Computed values

Crystal	Symmetry	Case	Theory	Remark	Result
monoclinic Al9 Ir2	P2<sub>1</sub>/c	-	optB88-vdW//rev-vdW-DF2	not checked against measurements	harmonic-level free energy change on formation from the elements at 200 °C -0.542 eV/atom; harmonic-level free energy change on formation from the elements at 300 °C -0.540 eV/atom; harmonic-level free energy change on formation from the elements at 400 °C -0.537 eV/atom
elementary step C<sub>2</sub>H<sub>2</sub>* → 2CH* on the Pt(111) surface	-	-	optB88-vdW//rev-vdW-DF2	the same calculation in rev-vdW-DF2 missed its lab check; no saddle, as the path falls straight to the products	barrier along the proposed path, relative to the adsorbed reactant 0.97 eV; peak energy of the proposed reaction pathway with respect to the gaseous reactant -1.57 eV
w-AlN	-	Si dopant on a N site, μ<sub>i</sub> = μ<sub>i</sub>(pure element) for every species	HSE06	an unsure finite-size correction; not checked against measurements	ΔE<sub>f</sub>(q = +5) with the Fermi energy at the VBM 0.47 eV
amorphous Al<sub>2</sub>O<sub>3</sub> with 7.2 OH groups/nm²	-	O atom (in CH2O; bonded to C, and to Al of the surface) of reacted HCHO (turned into CH3O2 (with OH from the slab, on Al)), coverage = 0.90/nm2	PBEsol ΔSCF on r²SCAN+rVV10 geometries	not checked against measurements; one small patch, and a learned potential made the glass; the surface is metastable, as it has a lower form; other products may be lower	O 1s CLS vs. C-bonded O in gas-phase HCHO -3.23 eV
monoclinic Ga1 In1 O4 Zn1	P2/m	Mg dopant on a Zn site neighboring a vacancy on the Ga sublattice, ordered rows of gallium and zinc, defect charge -3	r²SCAN	such values missed their lab check	initial-state O 1s BE shift vs. pristine bulk (one atom at 3.4 Å from the defect center, lower-valued of 2 distinct environments there) -1.90 eV; initial-state ΔE<sub>B</sub>(O 1s) w.r.t. perfect crystal (one atom at r = 3.4 Å from defect center, higher-valued of 2 site types at this r) -1.24 eV
Hf<sub>0.5</sub>Zr<sub>0.5</sub>O<sub>2</sub> (Pca2₁) doped with Si at 6.25% of the cation sublattice	-	ε<sub>xx</sub> = ε<sub>yy</sub> = 0% referred to the polar phase's (001) plane, this phase's own lowest-energy orientation, one SQS realization, Hf<sub>15</sub>Zr<sub>15</sub>Si<sub>2</sub>O<sub>64</sub>	r²SCAN+rVV10	not checked against measurements	computed band gap E<sub>g</sub> (counting any defect levels) 4.50 eV
gaseous B(CH2Ph)Cl2	-	name: (benzyl)dichloroborane	ωB97M-V without VV10//ωB97X-D3(BJ)	not checked against measurements	electronic contribution to the mean static polarizability 18.1 Å³
gaseous PF2Br	-	name: bromodifluorophosphine	r²SCAN-D4//ωB97X-D3(BJ)	this method's mean absolute error is over its lab check's limit	vertical ionization energy 10.67 eV
δ-ZnCl<sub>2</sub> (100) slab	-	reaction Zn(N2H4)* + N2H4(g) → Zn(N2H4)2* at a top Zn atom (originally bonded to 4 Cl), 1.82 nm² supercell	r²SCAN+rVV10	not checked against measurements	ΔE<sub>rxn</sub> for the ligand-uptake step -1.41 eV
β-Si<sub>3</sub>N<sub>4</sub> (0001) facet functionalized with NH<sub>2</sub> at 6.0/nm² and NH at 6.0/nm²	-	N atom (in F5H5HfN3W; bonded to W and Hf; accepting an H bond from N) of the adsorbed product of the step Hf-N-H* + WF6 → Hf-N-WF5* + HF (earlier: HfCl4 binds at N-H and loses Cl as HCl, then NH3 replaces the grafted group's Cl with NH2, releasing HCl (three times)), coverage = 0.67/nm2	PBEsol ΔSCF on r²SCAN+rVV10 geometries	not checked against measurements; the product may have lower forms	ΔE<sub>B</sub>(N 1s) relative to N bound to 3 H in NH<sub>3</sub>(g) -4.93 eV
NiAl	Pm-3m	Zr on Ni's site at the antiphase boundary on (110), with a shift of 1/2[1-11], after sliding sideways from the ideal structure	RPBE on r²SCAN geometries	not checked against measurements	ΔE<sub>seg</sub> (site adjacent to the fault plane, nearest position, negative = segregation favored) -0.703 eV
loss of one H atom from adsorbed PH<sub>3</sub> to the Al/Co-terminated CoAl(110) surface, leaving PH<sub>2</sub>* and H*	-	-	rev-vdW-DF2	this method missed its lab check; the saddle is mainly another motion than the bond's breaking	transition-state energy relative to the adsorbed reactant 0.07 eV; apparent activation energy relative to the gas-phase reactant -1.60 eV
β-Ga<sub>2</sub>O<sub>3</sub>	C2/m	W dopant on a Ga site, charge +2, spin 1/2, on the Ga site with 6 O at a mean 2.00 Å, about Cs symmetry, nucleus: O with 1 W at 1.91 Å and 2 Ga at 1.93 Å, 1.91 Å from the atom with the most spin	HSE06	-	¹⁷O isotropic hyperfine coupling constant 2.89 MHz; anisotropic part b of the ¹⁷O hyperfine interaction (A∥ = a<sub>iso</sub> + 2b) 1.71 MHz; ¹⁷O C<sub>Q</sub> 3.90 MHz; quadrupolar asymmetry parameter η<sub>Q</sub> 0.21; ∫(ρ↑ − ρ↓) dV over the atom's Voronoi cell -0.005 electrons; N<sub>s</sub>↑ − N<sub>s</sub>↓ in the atom's PAW sphere -0.001 electrons
cubic ordered In<sub>0.75</sub>Al<sub>0.25</sub>As	P-43m	P dopant on an Al site, chemically ordered alloy	r²SCAN+rVV10	-	shortest P–As bond length, q = 0 2.37 Å; P off-site displacement, q = 0 1.39 Å
otherwise H-covered Si(001)-2×1	-	reaction Ge2H6(g) → GeH3* + GeH3* (dissociative adsorption; GeH3 goes to the Si atom and GeH3 to the P atom) at the two atoms of one dimer (bare Si and bare P), 2.36 nm² cell	HSE06-D3(BJ)//r²SCAN+rVV10 with a ωB97M-V cluster correction	not checked against measurements	E<sub>ads</sub> before reaction (negative = bound) -0.57 eV
HfI⁻ formation by electron attachment to gas-phase HfOI with loss of a neutral oxygen atom	-	-	ωB97M-V//ωB97X-D3(BJ)	not checked against measurements	thermochemical threshold E<sub>th</sub>(0 K) 6.66 eV